Calculated properties

Calculations on Au8Mg3 (C2/m) with AM05 yield a DOS within ~0.4 eV of EF of 0.263 states/eV per atom. Calculations on Hf4NiPd7Al4 intermetallic (P-43m) with HSE06 yield a DOS within ~0.4 eV of EF of 0.455 states/eV per atom. Calculations on chromium rhodium sulfide (CrRh2S4) (Fd-3m) with LDA yield a DOS within ~0.4 eV of EF of 0.639 states/eV per atom and a largest on-site spin moment of 3.089 μ_B. Calculations on Mo2Y2O7 pyrochlore (-0.8% uniaxial strain parallel to [001]) with GGA-PBEsol yield a DOS within ~0.4 eV of EF of 0.304 states/eV per atom, a spin polarisation in the vicinity of the Fermi level of 82.77 %, a largest on-site spin moment of 1.071 μ_B, an E_strain of 0.614 meV/atom and a σ_uniaxial (tensile > 0) of -1.918 GPa. With LDA, we obtain for tantalum tungsten vanadium sulfide (Ta2WVS8) (Imm2) a DOS within ~0.4 eV of EF of 0.563 states/eV per atom. Calculations on PbSi5Ge6 (P3m1) with GGA-PBEsol yield a DOS within ~0.4 eV of EF of 0.170 states/eV per atom. With HSE06, we obtain for RhAuCd2In2 intermetallic (P4/mmm) a DOS within ~0.4 eV of EF of 0.395 states/eV per atom. Calculations on indium telluride (In5Te6) (C2/m) (ε_biax = -3% in the (010) plane) with LDA yield a DOS within ~0.4 eV of EF of 0.304 states/eV per atom. Calculations on SnTi4Se6Te4 (P3m1) with SG4 yield a DOS within ~0.4 eV of EF of 0.502 states/eV per atom. Calculations on Sc4TiMnPt6 intermetallic (P-3m1) with BEEF-vdW yield a DOS within ~0.4 eV of EF of 0.773 states/eV per atom, a spin polarisation in the vicinity of the Fermi level of -9.01 % and a largest on-site spin moment of 3.469 μ_B. Calculations on Ni6FeCo5 (Immm) with GGA-PBEsol yield a DOS within ~0.4 eV of EF of 1.445 states/eV per atom, a spin polarisation in the vicinity of the Fermi level of -71.86 % and a largest on-site spin moment of 2.694 μ_B. With GGA-PBEsol, we obtain for In2Au2Al3Sb7 (R3m) a DOS within ~0.4 eV of EF of 0.280 states/eV per atom. With MS0, we obtain for ZrNbMo2Si2 (Pmn21) a DOS within ~0.4 eV of EF of 0.557 states/eV per atom. Calculations on Au9In4 (P-43m) (+1.5% biaxial strain in the (001) plane) with GGA-PBEsol yield a DOS within ~0.4 eV of EF of 0.227 states/eV per atom, an E_strain of 4.259 meV/atom and a mean biaxial stress (tension positive) of 2.256 GPa. Calculations on iron rhodium silicide (Fe2Rh5Si) (Pbam) with GGA-PBEsol yield a DOS within ~0.4 eV of EF of 0.937 states/eV per atom, a spin polarisation in the vicinity of the Fermi level of -4.80 %, a Hill-averaged shear modulus GH of 96.01 GPa, a Hill-averaged Young's modulus of 255.0 GPa, a largest on-site spin moment of 3.145 μ_B and a ν (Hill average) of 0.328. With r²SCAN, we obtain for Pb3TaHf2O9 (P-3m1) a DOS within ~0.4 eV of EF of 0.311 states/eV per atom.